compound & space group & system & method & surface energy γ [J m⁻²] \\
\hline
VIrGe & F$\bar{4}$3m & (110) surface & r2SCAN meta-GGA & 2.40 \\
HfW$_2$N$_4$ & Pmc2$_1$ & (110) surface & r2SCAN meta-GGA & 2.53 \\